Mg11ScB4N12 (Cmmm), middle pair by r²SCAN (remark: doubtful) => interaction energy of the pair (negative for attraction) 0.332 eV
EuB3O6 (No. 15), neutral oxygen vacancy defect (site 2 of 3), pure-element reservoirs, 40-atom supercell by MACE-MPA-0 (machine-learned potential) => formation energy 1.48 eV
monoclinic Pt3Si, nickel replacing platinum (site 1 of 3), substituted fraction x = 1/24 by PET-OMat-S (machine-learned potential) => substitution energy 0.16 eV
Ru2Ge3 (P-4c2), Mo substituting for Ge (5-fold site), 4.17% Mo by PBEsol => net spin moment of the cell 2 μB, largest spin moment on one atom 0.807 μB